| compound | space group | method | shear modulus (Hill average) [GPa] | Young's modulus (Hill average) [GPa] | Poisson's ratio (Hill average) | longitudinal speed of sound in a polycrystal [km/s] | transverse speed of sound in a polycrystal [km/s] | elastic Debye temperature [K] |
|---|---|---|---|---|---|---|---|---|
| monoclinic TiAgIn | C2/m | PET-OMat-S (machine-learned potential) | 32.73 | 87.14 | 0.331 | 4.057 | 2.038 | 255.0 |